DFT results

compound  space group  functional  result
PdRu  P-3m1  SevenNet-l3i5 (machine-learned potential)  bulk modulus K 219 GPa
Ag7Al  Pmmm  HSE06  theoretical band gap 0.00 eV